Simulation summary

Compound, Case, Theory, Maximum F–Nb–O valence angle [degrees]
gaseous NbF4(OtBu), name: (tert-butoxo)tetrafluoroniobium, ωB97X-D3(BJ), 113